DFT results

| Formula | Space group | Method | Result |
|---|---|---|---|
| KV$_2$(PO$_4$)$_3$ | Cc, #9 | r2SCAN+U shifted to the HSE06 gap | RI (long-wavelength limit) 1.90; optical permittivity ε$_{opt}$ 3.60; RI at 589 nm 2.01; static electronic birefringence 0.074; Δn(589 nm) 0.086; energy at which direct absorption first reaches 1 per micrometre 2.75 eV |
| C$_{14}$H$_{10}$Cl$_2$Cu$_2$N$_4$ | P2$_1$/c, #14 | r2SCAN+rVV10 shifted to the HSE06 gap | RI (long-wavelength limit) 2.24; optical permittivity ε$_{opt}$ 5.03; RI at 589 nm 2.22; static electronic birefringence 0.741; Δn(589 nm) 0.436; energy at which direct absorption first reaches 1 per micrometre 1.75 eV |
| Nd$_3$S$_2$Br$_5$ | Pnma, #62 | r2SCAN+rVV10 shifted to the HSE06 gap | RI (long-wavelength limit) 2.21; optical permittivity ε$_{opt}$ 4.90; RI at 589 nm 2.30; static electronic birefringence 0.064; Δn(589 nm) 0.076; Abbe number 19 |
| BaAl$_2$Te$_4$ | I422, #97 | r2SCAN+rVV10 shifted to the HSE06 gap | RI (long-wavelength limit) 2.53; optical permittivity ε$_{opt}$ 6.41; RI at 589 nm 2.73; static electronic birefringence 0.163; Δn(589 nm) 0.212; energy at which direct absorption first reaches 1 per micrometre 3.15 eV |
| Cs$_2$CaTa$_6$Cl$_{18}$ | R-3, #148 | r2SCAN shifted to the HSE06 gap | RI (long-wavelength limit) 2.31; optical permittivity ε$_{opt}$ 5.32; RI at 589 nm 3.78; static electronic birefringence 0.004; Δn(589 nm) 0.237; energy at which direct absorption first reaches 1 per micrometre 1.99 eV |
| barium calcium tungstate | R-3, #148 | r2SCAN shifted to the HSE06 gap | RI (long-wavelength limit) 2.05; optical permittivity ε$_{opt}$ 4.20; RI at 589 nm 2.10; static electronic birefringence 0.007; Δn(589 nm) 0.007; Abbe number 28 |
| NpOI | P4/nmm, #129 | r2SCAN+rVV10 shifted to the HSE06 gap | RI (long-wavelength limit) 2.23; optical permittivity ε$_{opt}$ 4.98; RI at 589 nm 2.34; static electronic birefringence 0.141; Δn(589 nm) 0.189; Abbe number 12 |
| C$_{14}$H$_{18}$Cl$_2$N$_6$O$_6$Pd | P-1, #2 | r2SCAN+rVV10 shifted to the HSE06 gap | RI (long-wavelength limit) 1.78; optical permittivity ε$_{opt}$ 3.18; RI at 589 nm 1.84; static electronic birefringence 0.264; Δn(589 nm) 0.299; Abbe number 18 |
| K$_3$PdH$_5$ | P4/mbm, #127 | r2SCAN shifted to the HSE06 gap | RI (long-wavelength limit) 1.75; optical permittivity ε$_{opt}$ 3.07; RI at 589 nm 1.81; static electronic birefringence 0.028; Δn(589 nm) 0.026; Abbe number 19 |
| Li$_2$AcNpF$_8$ | I-4, #82 | r2SCAN shifted to the HSE06 gap | RI (long-wavelength limit) 1.52; optical permittivity ε$_{opt}$ 2.32; RI at 589 nm 1.53; static electronic birefringence 0.024; Δn(589 nm) 0.026; Abbe number 76 |
| CaReBr$_6$ | R-3, #148 | r2SCAN+rVV10 shifted to the HSE06 gap | RI (long-wavelength limit) 2.15; optical permittivity ε$_{opt}$ 4.61; RI at 589 nm 2.30; static electronic birefringence 0.021; Δn(589 nm) 0.046; energy at which direct absorption first reaches 1 per micrometre 2.62 eV |
| dicalcium uranate | P2$_1$/c, #14 | r2SCAN shifted to the HSE06 gap | RI (long-wavelength limit) 1.94; optical permittivity ε$_{opt}$ 3.76; RI at 589 nm 1.98; static electronic birefringence 0.110; Δn(589 nm) 0.113; Abbe number 32 |
| MgIn$_6$WO$_{12}$ | P-1, #2 | r2SCAN+U shifted to the HSE06 gap | RI (long-wavelength limit) 2.12; optical permittivity ε$_{opt}$ 4.51; RI at 589 nm 2.22; static electronic birefringence 0.099; Δn(589 nm) 0.107; energy at which direct absorption first reaches 1 per micrometre 2.06 eV |
| Cs$_2$AgPuBr$_6$ | Fm-3m, #225 | r2SCAN+rVV10 shifted to the HSE06 gap | RI (long-wavelength limit) 1.79; optical permittivity ε$_{opt}$ 3.20; RI at 589 nm 1.82; Abbe number 33; energy at which direct absorption first reaches 1 per micrometre 3.42 eV; computed energy difference ΔE (absorption onset minus band gap) 0.32 eV |
| SnP2O7 | P-1 | r2SCAN shifted to the HSE06 gap | RI (long-wavelength limit) 1.59; optical permittivity ε$_{opt}$ 2.52; RI at 589 nm 1.60; static electronic birefringence 0.013; Δn(589 nm) 0.014; Abbe number 72 |
| Tl3Ca2PaSe6 | C2/m | r2SCAN+rVV10 shifted to the HSE06 gap | RI (long-wavelength limit) 2.63; optical permittivity ε$_{opt}$ 6.90; RI at 589 nm 2.86; static electronic birefringence 0.139; Δn(589 nm) 0.179; energy at which direct absorption first reaches 1 per micrometre 2.69 eV |
| K3Br2Cl | P-3m1 | r2SCAN+rVV10 shifted to the HSE06 gap | RI (long-wavelength limit) 1.59; optical permittivity ε$_{opt}$ 2.54; RI at 589 nm 1.61; static electronic birefringence 0.001; Δn(589 nm) 0.001; Abbe number 42 |
| Cs$_2$ZnPdF$_6$ | Fm-3m, #225 | r2SCAN shifted to the HSE06 gap | RI (long-wavelength limit) 1.68; optical permittivity ε$_{opt}$ 2.82; RI at 589 nm 1.71; Abbe number 26; energy at which direct absorption first reaches 1 per micrometre 3.70 eV; computed energy difference ΔE (absorption onset minus band gap) 0.41 eV |
| KCdGeP$_2$ | P-1, #2 | r2SCAN+rVV10 shifted to the HSE06 gap | RI (long-wavelength limit) 2.89; optical permittivity ε$_{opt}$ 8.38; RI at 589 nm 3.38; static electronic birefringence 0.294; Δn(589 nm) 0.502; energy at which direct absorption first reaches 1 per micrometre 2.00 eV |
| LaS$_2$Br$_2$ | C2/m, #12 | r2SCAN+rVV10 shifted to the HSE06 gap | RI (long-wavelength limit) 2.00; optical permittivity ε$_{opt}$ 4.01; RI at 589 nm 2.12; static electronic birefringence 0.122; Δn(589 nm) 0.201; energy at which direct absorption first reaches 1 per micrometre 2.44 eV |
| C$_{20}$H$_{14}$O$_4$ | P-1, #2 | r2SCAN+rVV10 shifted to the HSE06 gap | RI (long-wavelength limit) 1.91; optical permittivity ε$_{opt}$ 3.66; RI at 589 nm 2.02; static electronic birefringence 0.507; Δn(589 nm) 0.640; Abbe number 9.1 |
| NaBaAsO$_4$ | P3m1, #156 | r2SCAN shifted to the HSE06 gap | RI (long-wavelength limit) 1.71; optical permittivity ε$_{opt}$ 2.93; RI at 589 nm 1.73; static electronic birefringence 0.036; Δn(589 nm) 0.037; Abbe number 53 |
| BaVO$_2$(AsO$_4$) | P2$_1$/c, #14 | r2SCAN shifted to the HSE06 gap | RI (long-wavelength limit) 1.93; optical permittivity ε$_{opt}$ 3.72; RI at 589 nm 1.98; static electronic birefringence 0.118; Δn(589 nm) 0.135; Abbe number 25 |
| BaGa$_2$Si$_2$O$_8$ | C2/c, #15 | r2SCAN shifted to the HSE06 gap | RI (long-wavelength limit) 1.61; optical permittivity ε$_{opt}$ 2.61; RI at 589 nm 1.63; static electronic birefringence 0.020; Δn(589 nm) 0.020; Abbe number 64 |